Within HSE, InOsO4 (P21212) is found to have a calculated energy band gap of 1.50 eV. Cu3CdAs4 (I-42m) (compare: mixture) was studied in LDA, where its calculated Kohn–Sham gap in the local-density approximation (LDA) equals 0.00 eV. Within r2SCAN+rVV10, Ag2CdGeTe4 (P-42m) is found to have a bulk modulus B of 46 GPa. NaLiB4O7 (Fdd2) was studied in r²SCAN, where its formation energy equals -2.57 eV per atom. Within r²SCAN, FePd2Al3 (P4/mmm) is found to have a modulus of rigidity (G) of 76 GPa and an elastic modulus of 195 GPa. Within r²SCAN, K3Fe2Co4As6 (C2/m) is found to have a volumetric mass density of 4.97 g/cm^3, a formation energy ΔEcp relative to the most competing phases of 16 meV per atom, an E_coh of 3.57 eV per atom and a density of states at the Fermi level of 0.32 per eV per atom. Within r²SCAN, MgTcO3 (R3c) is found to have a bulk modulus B of 203 GPa. Within r2SCAN+rVV10, Ga2O2(SeO3) (Pbcm) is found to have a V/N of 13.8 Å^3/atom. LiMn2Fe3O8 (P43212) was studied in r2SCAN+U, where its magnetic moment per atom equals 0.21 μB/atom. Within r²SCAN, SrO2 (P63/mmc) is found to have a volumetric mass density of 3.99 g/cm^3, a formation energy ΔEcp relative to the most competing phases of 204 meV per atom and an E_coh of 4.39 eV per atom. As measured, SrO2 (I4/mmm) has a density of 4.78 g/cm³. Within HSE, SrMnO2 (Cmc21) is found to have a calculated energy band gap of 2.82 eV. Within r²SCAN, PtSO4(100) surface (P42/m) is found to have a surface energy σ of 0.50 J/m2.